Calculated properties

Within ωB97M-V/SMD//B3LYP-D4, the second transition state in the aqueous oxidation of the Si-Si bond of SiH(OSiH3)2-SiH3 (a cluster model of silicon's native oxide) by ClO⁻ (3 further explicit waters, etchant at 1 mol/L, multistep oxidation; at this point: Si-O forms, Si-Si breaks and O-Cl breaks) is found to have a Si(central)–Si(leaving) Wiberg index of 0.74, a charge of the central Si in Knizia's intrinsic atomic orbital scheme of 1.29 e and an intrinsic atomic orbital (IAO) charge of the departing silicon of 0.30 e.

the transition state in the aqueous cleavage of the Si-Si bond of SiH(SiH3)2-SiH3 (a cluster model of silicon) by HF (2 further explicit waters, etchant at 1 mol/L, direct path with no adduct; at this point: Si-F forms, Si-Si breaks and 3 H transfers) was studied in ωB97M-V/SMD//B3LYP-D4, where its Si(central)–Si(leaving) Wiberg index equals 0.20, its charge of the central Si in Knizia's intrinsic atomic orbital scheme equals 0.65 e, its intrinsic atomic orbital (IAO) charge of the departing silicon equals -0.15 e and its Si-F Wiberg bond order (forming bond) equals 0.52.

the third transition state in the aqueous cleavage of the Si-Si bond of SiH2(NH2)-SiH3 (a cluster model of silicon-rich nitride) by F⁻ (3 further explicit waters, etchant at 1 mol/L, associative path; at this point: Si-O forms) was studied in ωB97M-V/SMD//B3LYP-D4, where its Si(central)–Si(leaving) Wiberg index equals 0.91, its charge of the central Si in Knizia's intrinsic atomic orbital scheme equals 0.92 e, its intrinsic atomic orbital (IAO) charge of the departing silicon equals 0.30 e and its Si-O Wiberg bond order (forming bond) equals 0.15.

the first intermediate in the aqueous cleavage of the Si-Si bond of SiH(OSiH3)(SiH3)-SiH3 (a cluster model of silicon's native oxide) by NH2O⁻ (3 further explicit waters, etchant at 1 mol/L, associative path; at this point: adduct) was studied in ωB97M-V/SMD//B3LYP-D4, where its Si(central)–Si(leaving) Wiberg index equals 0.94, its charge of the central Si in Knizia's intrinsic atomic orbital scheme equals 0.71 e and its intrinsic atomic orbital (IAO) charge of the departing silicon equals 0.31 e.